r²SCAN gives Ga3Zn3PdAg2Sr3 in Cm, monoclinic a ρ of 5.838 g/cm^3, an avg. NN distance rNN of 2.742 Å, a lattice parameter a of 7.739 Å, a unit-cell parameter b of 13.39 Å, a lattice parameter c of 6.017 Å and a β (conventional cell) of 115.4 °.
r²SCAN gives ordered Cd2NBr0.5I0.5 in R-3m, rhombohedral a ρ of 7.216 g/cm^3, an avg. NN distance rNN of 2.569 Å, a lattice parameter a of 3.682 Å, a lattice parameter c of 40.26 Å and a ⟨dNN⟩ (Cd site, 3-fold coordination) of 2.392 Å.
r2SCAN+D3(BJ) gives bismuth selenoiodide (BiSeI) in C2/m, monoclinic a ρ of 6.834 g/cm^3, an avg. NN distance rNN of 2.906 Å, a lattice parameter a of 13.20 Å, a unit-cell parameter b of 4.181 Å, a lattice parameter c of 9.104 Å and a β (conventional cell) of 126.6 °. In the lab, BiSeI (Pnma) shows a density of 7.16 g/cm³ (298 K, X-ray).
PBEsol gives GaZnBa in C2/m, monoclinic (remark: doubtful) a ρ of 6.187 g/cm^3.
r²SCAN predicts that zinc blende gallium(III) nitride in F-43m, cubic has a ρ of 6.112 g/cm^3, an avg. NN distance rNN of 1.948 Å, a lattice parameter a of 4.498 Å and a smallest separation between any gallium atom and another atom of 1.948 Å. In the lab, it shows a density of 6.095 g/cm³ (zincblende) and a = 4.503 Å (zincblende, 300 K).
r²SCAN gives InLa2Si in P4/mmm, tetragonal a ρ of 6.251 g/cm^3, an avg. NN distance rNN of 3.204 Å, a lattice parameter a of 3.951 Å, a lattice parameter c of 7.160 Å and a ⟨dNN⟩ (Si site, 8-fold coordination) of 3.191 Å.
r²SCAN gives LuBa2PO6 in Fm-3m, cubic (biaxially strained by -0.8% in the (001) plane) a ρ of 7.664 g/cm^3, an avg. NN distance rNN of 2.006 Å, a shortest Ba–X distance (X in the first shell) of 2.802 Å, a longest Ba bond length in the first coordination shell of 2.822 Å and an out-of-plane strain ε⊥ for the (001) orientation of 0.633 %.
r²SCAN gives Rh2TiGe2 in Fmmm, orthorhombic a ρ of 8.342 g/cm^3, an avg. NN distance rNN of 2.510 Å and an average distance from Ti to its 16 nearest neighbors of 3.126 Å.
r2SCAN+rVV10 predicts that Ti3S4Se2 in Cm has a ρ of 3.916 g/cm^3, an avg. NN distance rNN of 2.437 Å, a lattice parameter a of 13.20 Å, a unit-cell parameter b of 3.452 Å, a lattice parameter c of 8.394 Å and a β (conventional cell) of 107.6 °.
r²SCAN predicts that IrMoGeSi in P4mm, tetragonal has a ρ of 11.55 g/cm^3, an avg. NN distance rNN of 2.598 Å, a lattice parameter a of 3.032 Å, a lattice parameter c of 6.085 Å and a ⟨dNN⟩ (Mo site, 13-fold coordination) of 2.759 Å.
r²SCAN predicts that ZnBa4 in I4/m, tetragonal has a ρ of 4.003 g/cm^3, an avg. NN distance rNN of 3.504 Å, a lattice parameter a of 11.00 Å, a lattice parameter c of 4.213 Å and a ⟨dNN⟩ (Ba site, 2-fold coordination) of 3.504 Å.
r²SCAN predicts that ZnBeB in F-43m, cubic has a ρ of 4.706 g/cm^3, an avg. NN distance rNN of 2.137 Å, a lattice parameter a of 4.936 Å and a ⟨dNN⟩ (Zn site, 4-fold coordination) of 2.137 Å.